| Compound | Symmetry | Case | Functional | Remark | Result |
|---|---|---|---|---|---|
| amorphous multicomponent oxide with In, Ga and Zn cations in a mole ratio of 1:4:1 | - | O atom (bonded to 2 Ga and 1 Zn; to 1 In, 1 Ga and 2 Zn without the defect; 3.60 Å from the defect) at an O vacancy (charge 0; the missing O was bonded to 1 In and 2 Ga; nearest metals In at 1.1 Å, Ga at 1.5 Å, Ga at 3.2 Å, Ga at 3.3 Å and Ga at 3.4 Å) | LAK on r²SCAN geometries | such values missed their lab check; a learned potential made the glass; includes a lasting rearrangement of the glass; the sign means little, as η is near 1 | quadrupole coupling C_Q of ¹⁷O -5.39 MHz |
| trinickel silicide | No. 221 | Oᵢ migration | RPBE on rescaled r²SCAN geometries | not checked against measurements | migration barrier for diffusion in three dimensions (without zero-point energy) 0.73 eV; migration barrier for diffusion in three dimensions (with zero-point energy from r2SCAN) 0.67 eV |